Crystal	Space group	System	Method	Remark	Result
an O vacancy near the interface of amorphous HfO2 on amorphous InGaZn4O7	-	6.7 Å into the amorphous InGaZn4O7 from interface 1, at a site bonded to 2 Ga + 1 Zn, Fermi level at the VBM of amorphous InGaZn4O7, against O2 molecules	hybrid DFT (HSE06)	one site in one model; not checked against measurements	E_form(q = +1) 1.82 eV; E_form(q = 0) 3.59 eV
free-standing SnO₂ in the rutile structure (P42/mnm, (101) slab, thickness = 6 cation layers)	-	NH substituted for O on both faces, 1 per face per 27 Å² cell	one-shot HSE06 on r2SCAN+rVV10 orbitals and geometries	not checked against measurements; sensitive to the arrangement of H; the k-mesh can miss a band edge	IP (average of both sides) 6.86 eV
a single H adatom on Ir(111)	-	-	transition-state theory on PBEsol with r2SCAN+rVV10's prefactor	the same calculation in r2SCAN+rVV10 missed its lab check on barriers; only a scale, as the barrier is under 3 kT	jump rate per path along the easiest diffusion direction at 25 °C 4e+12 s⁻¹; jump rate per path along the easiest diffusion direction at 100 °C 5.4e+12 s⁻¹; jump rate per path along the easiest diffusion direction at 250 °C 7.8e+12 s⁻¹; jump rate per path along the easiest diffusion direction at 400 °C 9.7e+12 s⁻¹
BN	F-43m	interstitial Mg, charge +2, no free-carrier scattering, 1e20 defects/cm³	HSE06 (partly with r2SCAN force constants) + T-matrix and Boltzmann transport	the same calculation in r2SCAN missed its lab check on dopants that give free carriers; the defect's scattering is probably a little low; from a small supercell, whose images affect the defect strongly	relative lowering of the 300 K lattice thermal conductivity 64 %; defect-induced thermal resistivity at room temperature 2.0 m K/kW
polar o-phase (Pca21) HfO₂ (001) film with 8 layers of metal ions and vacuum on both sides	-	polar axis along c, clean surfaces, labeled by the as-cut polarization	one-shot HSE06 on r2SCAN+rVV10 orbitals and geometries	not checked against measurements; the film left that phase as it relaxed, and what it became depends on the search; the k-mesh can miss a band edge	IE (positive polar face) 8.19 eV; E_vac − E_VBM at the negative polar surface 8.19 eV; electron affinity of the positive polar surface 2.75 eV; electron affinity of the negative polar surface 2.75 eV; calculated VBM–CBM gap (counting any surface states) 5.43 eV
hydroxylated MgO(111), with 13.1 bridging OH per nm²	-	band of the symmetric Mo-O stretch of O bonded to Mo (one mode per cell) at the reacting site after the step O-H* + MoO2Cl2 → O-MoO2Cl* + HCl, 0.9 nm² supercell	rev-vdW-DF2	not checked against measurements; the product may have lower forms	infrared intensity per cell for polarization perpendicular to the surface 18 km/mol
the gas-phase ion-pair formation e⁻ + Fe(PF3) → Fe⁺ + PF3⁻ + e⁻	-	-	ωB97M-V//ωB97X-D3(BJ)	not checked against measurements; a ground state's spin is unsure	0 K thermochemical threshold energy 8.20 eV
the aqueous cleavage of the Si-N bond of Si(OH)3-NHCH3 (a cluster model of SiCN) by water (helped by H3PO4)	-	3 further explicit waters, etchant at 1 mol/L, associative path	ωB97M-V/SMD//B3LYP-D4	this method missed its lab check	free energy of the pre-reaction complex with respect to the isolated reactants at 25 °C -14.0 kJ mol⁻¹; G_rel of the 1st TS (forming Si–O bond, 25 °C, zero at separated reactants) 0.3 kJ mol⁻¹; relative free energy ΔG of the adduct IM1 at 25 °C (separated reactants taken as zero) -13.4 kJ mol⁻¹; ΔG(separated reactants → adduct Int2) at 25 °C -17.7 kJ mol⁻¹; ΔG(separated reactants → Si-N cleavage TS3) at 25 °C 0.5 kJ mol⁻¹; Gibbs free energy change from the separated reactants to the product complex at 25 °C -82.5 kJ mol⁻¹
amorphous InGaZnO4 of low density (4.75 g/cm³)	-	O vacancy (charge +1; the missing O was bonded to 2 In, 1 Ga and 1 Zn; nearest metals Ga at 2.1 Å, In at 2.1 Å, Zn at 2.6 Å, In at 2.6 Å and Zn at 3.5 Å)	HSE06 on r2SCAN geometries	not checked against measurements; a learned potential made the glass; this form is never the stable one in HSE06	square root of the second central moment of the full EPR spectrum due to In, Ga and H hyperfine interactions 231.2 mT; root-mean-square width of the entire electron spin resonance spectrum arising from indium, gallium and hydrogen hyperfine interactions (neglecting the nucleus that broadens it most) 30.5 mT; spin participation number divided by the number of atoms in the cell (N ≈ 170) 0.056
bare W(110)	-	N atom (bonded to O, and to 3 W of the surface) of intact adsorbed NO, coverage 0.88 per nm²	r2SCAN on r2SCAN+rVV10 geometries	at best metastable, as a reacted form is lower	Bader charge on N in the ground state -0.80 e; final-state Bader charge of N, including the core-hole charge -0.80 e; Bader electron gain ΔN of the adsorbate in response to core ionization (overestimates the transferred charge) 0.84
α-cristobalite SiO₂(101) slab with single (Q3) silanols at a coverage of 4.9 nm⁻²	-	Al atom (bonded to H and 2 C, and to O of the surface) of intact adsorbed AlHMe2, 0.61 nm⁻² coverage	PBEsol ΔSCF on r2SCAN+rVV10 geometries	its lab check passed, but had no case like this; its calibration, in a metal, may not carry over	Al 2p3/2 core-level binding energy (CLBE, from the surface's pre-adsorption vacuum level, aligned to one measured peak) 78.60 eV
Ga₂O₃ in the amorphous phase	-	Ga atom (neighbours O at 1.85, 1.85, 1.89 and 1.91 Å; nearest metal Ga at 2.99 Å; 4.38 Å from the defect) at an O vacancy (charge +1; the missing O was bonded to 3 Ga; nearest metals Ga at 1.8 Å, Ga at 1.9 Å, Ga at 2.6 Å, Ga at 3.1 Å and Ga at 3.5 Å)	DFT (r2SCAN)	not checked against measurements; a learned potential made the glass; this method's Ga and In couplings were 30 to 70% too small in two measured radicals; the isotropic part lacks core polarization; this form is never the stable one in HSE06	isotropic component of the ⁶⁹Ga hyperfine coupling tensor 84.2 MHz; principal value of A(⁶⁹Ga) with the smallest magnitude 80.4 MHz; intermediate-magnitude ⁶⁹Ga A-tensor principal component 80.9 MHz; principal value of A(⁶⁹Ga) with the largest magnitude 91.2 MHz